We ran r2SCAN+rVV10 on NH2 adsorbed on a bare GaSb(110) slab (molecularly adsorbed at 0.63 per nm²) and found that its closest bonding distance of adsorbate N to surface Ga is 1.85 Å and its maximum change in N–H bond length upon adsorption is -0.015 Å.